First-principles data

* pristine Mo(110), Mo(C6H6)2 adsorbed on a full inhibitor layer of butanethiol (bound by BuSH → C4H9S* + ½ H2; 5.9 per nm²), less one molecule per cell,, slab cell with a surface area of 1.54 nm²: transition-state theory on optB88-vdW//r2SCAN+rVV10 (remark: not checked against measurements; a structure isn't fully relaxed; with estimated vibrations) molecular desorption activation energy from the local Arrhenius slope at 250 °C 0.64 eV, log10 of the molecular desorption rate constant in s⁻¹ at 150 °C 8.8, log10 of the molecular desorption rate constant in s⁻¹ at 250 °C 10.3, log10 of the molecular desorption rate constant in s⁻¹ at 350 °C 11.2
* pyridine adsorbed on Si0.5Ge0.5(100)-(2×1), with one H on each dimer atom, undissociated, 0.82 molecules/nm²: rev-vdW-DF2//r2SCAN+rVV10 (remark: not checked against measurements; one random arrangement of the alloy) E_ad (negative values indicate attraction to the surface) -0.29 eV